Calculated properties

| Compound | Symmetry | Case | Method | Largest shift of a host atom [Å] |
|---|---|---|---|---|
| B6PN5 | P31m | neutral N interstitial, 36-atom cell | GGA-PBEsol | 0.587 |
| Zr3Ge3N8 | C2, no. 5 | neutral Cu_i center, 28-atom host supercell | GGA-PBE | 0.256 |
| PdPtTe2 | R3m, no. 160 | neutral Pd_i center, 28-atom host supercell | rev-vdW-DF2 | 0.141 |
| MnS | I-4m2, no. 119 | neutral C_i center, 32-atom supercell at +2% (001) epitaxial strain | GGA-PBE | 0.658 |